Calculated properties

1. gaseous GeMe2Cl2⁺, doublet, cation of: dichlorodimethylgermane: ωB97X-D3(BJ) shortest centre–ligand Ge–C bond distance 1.921 angstrom, largest Ge–C separation between centre and ligand 2.274 angstrom, Ge–Cl interatomic distance (central atom to ligand) 2.080 angstrom, C–Ge–C angle 103 °, smallest ∠(C–Ge–Cl) 98 °, maximum C-Ge-Cl angle 119 °
2. gaseous GeMe3(CF3), name: trimethyl(trifluoromethyl)germane: ωB97X-D3(BJ) shortest centre–ligand Ge–C bond distance 1.942 angstrom, largest Ge–C separation between centre and ligand 2.009 angstrom, smallest angle between two Ge–C bonds at the same Ge atom 106 °, largest C–Ge–C bond angle 113 °
3. gaseous GeMe3(NEtMe): PBE0-D3(BJ) closest Ge-C separation between the central atom and its ligands 1.945 angstrom, maximum Ge-C distance between the central atom and its ligands 1.957 angstrom, r(Ge-N) between the central atom and the ligand 1.849 angstrom, q_IAO of the central Ge 1.10 e, q(Ge) of the central atom from Bader analysis 1.76 e
4. gaseous GeMe3(acac)⁺, doublet, in loosely held pieces, cation of: (acetylacetonato)trimethylgermane: ωB97X-D3(BJ) minimum Ge-C distance 1.914 angstrom, minimum Ge-O distance 1.839 angstrom
5. gaseous GeMe3Cl⁻, doublet, in loosely held pieces, anion of: chlorotrimethylgermane: ωB97X-D3(BJ) (remark: the ion is at best metastable) minimum Ge-C distance 1.959 angstrom, d(Ge–Cl) 3.796 angstrom
6. gaseous Ge(iPrCp)2: PBE0-D3(BJ) closest Ge-C separation between the central atom and its ligands 2.315 angstrom, maximum Ge-C distance between the central atom and its ligands 2.757 angstrom, q_IAO of the central Ge 0.56 e, q(Ge) of the central atom from Bader analysis 0.89 e
7. gaseous Ge(allyl)Me3: PBE0-D3(BJ) closest Ge-C separation between the central atom and its ligands 1.951 angstrom, maximum Ge-C distance between the central atom and its ligands 3.777 angstrom, q_IAO of the central Ge 1.02 e, q(Ge) of the central atom from Bader analysis 1.60 e
8. gaseous GeEt2Cl2⁺, doublet, cation of: dichlorodiethylgermane: ωB97X-D3(BJ) shortest centre–ligand Ge–C bond distance 1.935 angstrom, largest Ge–C separation between centre and ligand 2.225 angstrom, Ge–Cl interatomic distance (central atom to ligand) 2.091 angstrom, C–Ge–C angle 103 °, smallest ∠(C–Ge–Cl) 102 °, maximum C-Ge-Cl angle 117 °
9. gaseous GeMe2(vinyl)⁻, singlet, anion of: dimethyl(vinyl)germanium: ωB97X-D3(BJ) shortest centre–ligand Ge–C bond distance 2.012 angstrom, largest Ge–C separation between centre and ligand 2.032 angstrom, smallest angle between two Ge–C bonds at the same Ge atom 95 °, largest C–Ge–C bond angle 98 °
10. gaseous GeMe3(iPr): PBE0-D3(BJ) closest Ge-C separation between the central atom and its ligands 1.954 angstrom, maximum Ge-C distance between the central atom and its ligands 1.971 angstrom, q_IAO of the central Ge 1.00 e, q(Ge) of the central atom from Bader analysis 1.59 e
11. gaseous GeMe3(OMe): PBE0-D3(BJ) closest Ge-C separation between the central atom and its ligands 1.935 angstrom, maximum Ge-C distance between the central atom and its ligands 1.947 angstrom, r(Ge-O) between the central atom and the ligand 1.792 angstrom, q_IAO of the central Ge 1.22 e, q(Ge) of the central atom from Bader analysis 1.82 e
12. gaseous GeMe3(vinyl), name: trimethyl(vinyl)germane: ωB97X-D3(BJ) shortest centre–ligand Ge–C bond distance 1.945 angstrom, largest Ge–C separation between centre and ligand 1.953 angstrom, smallest angle between two Ge–C bonds at the same Ge atom 109 °, largest C–Ge–C bond angle 110 °
13. gaseous GeMe3(NC4H8), NC4H8: pyrrolidino: PBE0-D3(BJ) closest Ge-C separation between the central atom and its ligands 1.944 angstrom, maximum Ge-C distance between the central atom and its ligands 1.956 angstrom, r(Ge-N) between the central atom and the ligand 1.848 angstrom, q_IAO of the central Ge 1.11 e, q(Ge) of the central atom from Bader analysis 1.75 e
14. gaseous GeMe3(nBu): PBE0-D3(BJ) closest Ge-C separation between the central atom and its ligands 1.952 angstrom, maximum Ge-C distance between the central atom and its ligands 1.959 angstrom, q_IAO of the central Ge 1.02 e, q(Ge) of the central atom from Bader analysis 1.60 e
15. gaseous GeMe3(NCO)⁺, doublet, cation of: (isocyanato)trimethylgermane: ωB97X-D3(BJ) shortest centre–ligand Ge–C bond distance 1.918 angstrom, largest Ge–C separation between centre and ligand 2.274 angstrom, d(Ge–N) 1.783 angstrom, smallest angle between two Ge–C bonds at the same Ge atom 100 °, largest C–Ge–C bond angle 126 °, smallest ∠(C–Ge–N) 96 °
16. gaseous Ge(MeCp)2: PBE0-D3(BJ) closest Ge-C separation between the central atom and its ligands 2.332 angstrom, maximum Ge-C distance between the central atom and its ligands 2.728 angstrom, q_IAO of the central Ge 0.58 e, q(Ge) of the central atom from Bader analysis 0.89 e